First-principles data

* gas-phase reaction NbH3Cp2 → NbH2(cyclo[CCHCHCHCH])Cp + H2: optB88-vdW//PBE0-D3(BJ) (remark: not checked against measurements) molar reaction enthalpy at 298 K 231.3 kJ/mol
* GaAs (F-43m), Mg on Ga's site at the Ga core of the 30° Shockley partial, Burgers vector 1/6⟨112⟩, line along ⟨110⟩, glide plane (111), core structure: glide set, with its core atoms paired along the line, one defect per 16.0 Å of line: r²SCAN (remark: not checked against measurements; includes the potential of a charged line, which depends on the cell) charge transition level ε(+1/-1) at the dislocation core, relative to the bulk VBM 0.41 eV
* monoclinic As₂Se₃ (#14), substitutional P impurity at the Se site (P_Se), Wyckoff site 4e with 2 As neighbors at an average distance of 2.41 Å, chemical potentials set to those of the pure elements: r²SCAN+rVV10 with HSE06 band edges (remark: not checked against measurements) formation energy with the Fermi level at midgap 1.25 eV, thermodynamically stable charge state at EF = E_VBM + Eg/2 -1 e
* monoclinic (P21/c) HfO2 with Y on 6.25% of the cation sites and compensating vacancies on 1.56% of the O sites, stress-free, one quasi-random Hf30Y2O63 cell: HSE06 on r²SCAN+rVV10 geometries (remark: not checked against measurements) energy of the highest filled state with respect to the polar Pca2_1 phase's, with the anions as the alignment reference 0.02 eV, CBM position referenced to the CBM of the polar Pca21 phase, using anion alignment 0.18 eV
* gas-phase dissociative ionization e⁻ + BMe2(OSiH3) → BMe(OSiH3)⁺ + CH3 + 2 e⁻: CCSD(T)//ωB97X-D3(BJ) (remark: not checked against measurements) 0 K thermochemical limit for the reaction 9.88 eV
* CH₂CHCCH* on Mo(321): rev-vdW-DF2 (remark: this method missed its lab check on binding energies) adsorption free energy in the harmonic approximation at 200 °C and 10 Pa -3.60 eV, adsorption free energy in the harmonic approximation at 300 °C and 10 Pa -3.29 eV, adsorption free energy in the harmonic approximation at 400 °C and 10 Pa -2.98 eV
* H interstitial close to the Si(111)/SiO₂ interface, 9.0 Å into the Si from interface 2, bonded to 2 Si at charge +1, bonded to 1 Si at charge -1: HSE (remark: one site in one model) net spin moment, q = +1 0.00 Bohr magnetons, nearest-neighbour distance of the H atom (H–Si), q = +1 1.593 Å, Q(H) from IAO analysis, charge state +1 -0.12 e
* H-terminated Si(100)-(2×1), one H per dimer atom, etch step (*Si)Si(OH)3 + H2O(g) → *SiH + Si(OH)4(g) (H2O breaking the last Si-Si back bond; once the site has reacted with 2 H2O), A = 1.18 nm² per surface cell: ωB97M-V//r²SCAN+rVV10 (remark: r2SCAN+rVV10 missed its lab check on barriers; a higher saddle may lie on the way) activation barrier relative to the adsorbed state 1.51 eV, relative energy of the transition state, with the separated reactants as zero 1.07 eV, reverse barrier from the adsorbed products 2.58 eV
* gas-phase reaction [BH2(vinyl)]2 → 2 BH2(vinyl): ωB97M-V//PBE0-D3(BJ) (remark: not checked against measurements) reaction enthalpy for dissociation at 298 K 118.0 kJ/mol, reaction Gibbs free energy at 298 K and 1 bar 63 kJ/mol, reaction Gibbs free energy at 500 K and 1 bar 24 kJ/mol, reaction Gibbs free energy at 700 K and 1 bar -14 kJ/mol
* SiF₃CH₃(a) → CH₃(a) + SiF₃(a) at the Si-terminated CoSi₂(111) surface: r²SCAN+rVV10//rev-vdW-DF2 (remark: not checked against measurements) ΔEr (each adsorbed species calculated separately) -0.71 eV
* amorphous In-Zn oxide (In:Zn = 1:1), O atom (bonded to 1 In and 3 Zn; 3.38 Å from the defect) at an O vacancy (charge +2; the missing O was bonded to 3 In; nearest metals In at 1.9 Å, In at 2.1 Å, In at 2.6 Å, Zn at 2.9 Å and Zn at 3.3 Å): LAK on r²SCAN geometries (remark: such values missed their lab check; a learned potential made the glass) oxygen-17 quadrupolar coupling C_Q -2.03 MHz
* gas-phase reaction Pb(OMe)2 → PbH(OMe) + HCHO: ωB97M(2)//PBE0-D3(BJ) (remark: not checked against measurements) enthalpy change of the reaction at 298 K 149.8 kJ/mol